DFT results

| Compound | Space group | Method | vL (polycrystal) [km s⁻¹] | vt (polycrystal) [km s⁻¹] | θD^el [K] |
|---|---|---|---|---|---|
| Ni₃Cd | I4/mmm, tetragonal | r²SCAN | 4.971 | 2.361 | 339.6 |
| Cr₄AgCdSe₈ | F-43m, cubic | PET-OMat-S (machine-learned potential) | 4.054 | 1.936 | 229.9 |
| MgAg₄Sn | F-43m, cubic | PET-OMat-S (machine-learned potential) | 3.588 | 1.718 | 211.2 |
| MgTiF₆ | Fm-3m, cubic | MACE-MPA-0 (machine-learned potential) | 6.880 | 3.780 | 510.2 |
| Cr₇Ge | Pm-3, cubic | PET-OMat-S (machine-learned potential) | 6.810 | 3.654 | 533.0 |
| Cs₂ThBr₆ | Fm-3m, cubic | MACE-MPA-0 (machine-learned potential) | 1.804 | 1.019 | 96.01 |
| USi₃ | Pm-3m, cubic | MACE-MPA-0 (machine-learned potential) | 5.654 | 3.398 | 441.1 |
| Ti₃NbN | Pm-3m, cubic | PET-OMat-S (machine-learned potential) | 6.704 | 3.428 | 467.1 |
| LiTaIrAl | F-43m | PET-OMat-S+D3(BJ) (machine-learned potential) | 5.292 | 2.992 | 409.7 |
| antiperovskite Sr3SnO | Pm-3m | PBEsol | 4.486 | 2.789 | 307.4 |
| GeTe2 | Pa-3 | PET-OMat-S (machine-learned potential) | 2.747 | 1.258 | 133.7 |
| Ti₃W₅ | Im-3m, cubic | MACE-MPA-0 (machine-learned potential) | 4.575 | 2.173 | 289.2 |